First-principles data

We ran DD-r2SCANH with spin-orbit coupling on Zn2BeO3 (Cmc21) and found that its DD-r²SCANH Eg(min. direct) − Eg(fundamental) is 0.00 eV.
We ran DD-r2SCANH with spin-orbit coupling on spinel Hf3N4 and found that its DD-r²SCANH Eg(min. direct) − Eg(fundamental) is 0.13 eV.